First-principles data

Rh3 Zn2 in No. 123 by r2SCAN meta-GGA => ε″ (interband, 0.5 eV) 134, ε″ (interband, 0.75 eV) 90, ε″ (interband, 1 eV) 51, ε″ (interband, 1.25 eV) 37, ε″ (interband, 1.5 eV) 26, ε″ (interband, 2 eV) 20
Al2 Mg1 Pd2 in No. 164 by r2SCAN meta-GGA => ε″ (interband, 0.5 eV) 22, ε″ (interband, 0.75 eV) 17, ε″ (interband, 1 eV) 22, ε″ (interband, 1.25 eV) 15, ε″ (interband, 1.5 eV) 8.8, ε″ (interband, 2 eV) 7.8
Al4 Sc1 Ti1 in No. 216 by r2SCAN meta-GGA => ε″ (interband, 0.5 eV) 48, ε″ (interband, 0.75 eV) 33, ε″ (interband, 1 eV) 31, ε″ (interband, 1.25 eV) 34, ε″ (interband, 1.5 eV) 34, ε″ (interband, 2 eV) 32
Ca2 Ga1 Zn1 in No. 123 by r2SCAN meta-GGA => ε″ (interband, 0.5 eV) 86, ε″ (interband, 0.75 eV) 36, ε″ (interband, 1 eV) 17, ε″ (interband, 1.25 eV) 12, ε″ (interband, 1.5 eV) 9.5, ε″ (interband, 2 eV) 9.0
Ga1 La4 Zn2 in No. 166 by r2SCAN meta-GGA => ε″ (interband, 3 eV) 9.3, ε″ (interband, 5 eV) 4.9
HoNiGe3 in Cmmm by r2SCAN meta-GGA => ε″ (interband, 0.5 eV) 31, ε″ (interband, 0.75 eV) 27, ε″ (interband, 1 eV) 21, ε″ (interband, 1.25 eV) 26, ε″ (interband, 1.5 eV) 24, ε″ (interband, 2 eV) 22
Ba2Au4In3Ga in P-4m2 by r2SCAN meta-GGA => ε″ (interband, 0.5 eV) 78, ε″ (interband, 0.75 eV) 39, ε″ (interband, 1 eV) 33, ε″ (interband, 1.25 eV) 26, ε″ (interband, 1.5 eV) 27, ε″ (interband, 2 eV) 16
Al2 Cu1 La1 Pt1 in No. 129 by r2SCAN meta-GGA => ε″ (interband, 0.5 eV) 75, ε″ (interband, 0.75 eV) 43, ε″ (interband, 1 eV) 35, ε″ (interband, 1.25 eV) 29, ε″ (interband, 1.5 eV) 22, ε″ (interband, 2 eV) 11
Ga6 Rh1 Ti5 in No. 71 by r2SCAN meta-GGA => ε″ (interband, 0.5 eV) 72, ε″ (interband, 0.75 eV) 48, ε″ (interband, 1 eV) 43, ε″ (interband, 1.25 eV) 28, ε″ (interband, 1.5 eV) 27, ε″ (interband, 2 eV) 19
Mo2 Nb3 Ti2 in No. 12 by r2SCAN meta-GGA => ε″ (interband, 0.5 eV) 149, ε″ (interband, 0.75 eV) 79, ε″ (interband, 1 eV) 52, ε″ (interband, 1.25 eV) 38, ε″ (interband, 1.5 eV) 28, ε″ (interband, 2 eV) 24
La2 Ni5 Si4 in No. 69 by r2SCAN meta-GGA => ε″ (interband, 3 eV) 9.5, ε″ (interband, 5 eV) 10
Al1 Fe1 Hf1 Pd1 in No. 216 by r2SCAN meta-GGA => ε″ (interband, 3 eV) 12, ε″ (interband, 5 eV) 11
Al1 B4 Ta1 in No. 191 by r2SCAN meta-GGA => ε″ (interband, 3 eV) 22, ε″ (interband, 5 eV) 9.4
B6 Cr1 Sc2 in No. 55 by r2SCAN meta-GGA => ε″ (interband, 0.5 eV) 40, ε″ (interband, 0.75 eV) 22, ε″ (interband, 1 eV) 23, ε″ (interband, 1.25 eV) 22, ε″ (interband, 1.5 eV) 19, ε″ (interband, 2 eV) 16
Co4Ni3 in Immm by r2SCAN meta-GGA => ε″ (interband, 3 eV) 15, ε″ (interband, 5 eV) 4.0
TaCoRhCu in Pmmm by r2SCAN meta-GGA => ε″ (interband, 0.5 eV) 16, ε″ (interband, 0.75 eV) 21, ε″ (interband, 1 eV) 27, ε″ (interband, 1.25 eV) 37, ε″ (interband, 1.5 eV) 42, ε″ (interband, 2 eV) 41